{"formula": "ordered In₀.₅Ga₀.₅Se", "sg": "P4/mmm, tetragonal", "case": "ε_biax = +4.5% in the (001) plane", "xc": "SCAN", "mean atomic volume [A^3/atom]": 24.0}
{"formula": "GaAlAsBi", "sg": "R3m, rhombohedral", "case": "ε_biax = +1% in the (112̄0) plane", "xc": "PET-OMAD-S (machine-learned potential)", "mean atomic volume [A^3/atom]": 27.6}